First-principles data

PBEsol run on Rb2MoCl4Br2 [I4/mmm] finished: energy of formation = -1.41 eV per atom
LDA run on Ca4Cu2SbAsBi2 [Cm] (remark: doubtful: it includes the strain energy of another functional's geometry) finished: energy of formation = -0.68 eV per atom
PET-MAD-S 1.6 (machine-learned potential) run on K2PdF3Cl [Amm2] finished: energy of formation = -2.21 eV per atom
OFR2 run on BaCu2Ni [R3m] finished: energy of formation = -0.03 eV per atom